DFT-PBE run on In2Ga3Al3N8 (indium gallium aluminum nitride) [#8], +0.5% strain applied along the [001] axis finished: elastic strain energy = 0.214 meV atom⁻¹, tension-positive uniaxial stress = 1.219 GPa
DFT-PBEsol run on Cu2InSn intermetallic [#123] finished: calculated bandgap = 0.0 eV
MACE-MPA-0 (machine-learned potential) run on Ni5Ru3Ge2Si2 [#156], (0001) plane strained biaxially by +0.8% finished: elastic strain energy = 1.896 meV atom⁻¹, mean in-plane stress σ_∥ (positive = tensile) = 3.061 GPa
PET-OMat-S (machine-learned potential) run on In2Cu [Fm-3m], -0.8% uniaxial strain along [001] finished: elastic strain energy = 0.235 meV atom⁻¹, tension-positive uniaxial stress = -0.457 GPa
GFN1-xTB (tight binding) run on ordered Sn0.3Ge0.4Si0.3 [#160] finished: lowest zone-centre optic mode frequency (negative when imaginary) = 20.60 cm⁻¹
DFT-PBE run on YLuTa2O8 (yttrium lutetium tantalum oxide) [#3], +3% strain applied along the [100] axis finished: lattice constant a = 5.253 angstrom, lattice parameter b = 5.475 angstrom, lattice constant c = 5.254 angstrom, crystal density = 8.338 g/cc, average nearest-neighbour interatomic distance = 1.994 angstrom, minimum first-shell distance around O = 1.894 angstrom
DFT-PBEsol run on CsNaGeCl6 [#216] finished: calculated E_g (direct) = 1.461 eV
DFT-PBE run on CsCl-type cesium auride [#221] finished: electron band mass = 0.27 m_e